Computed values

Q: What does SevenNet-l3i5 (machine-learned potential) give for orthorhombic intermetallic IrNi5 [Cmmm, no. 65] (-2.25% (010) biaxial strain)?
A: The average volume per atom is 11.2 Å3/atom.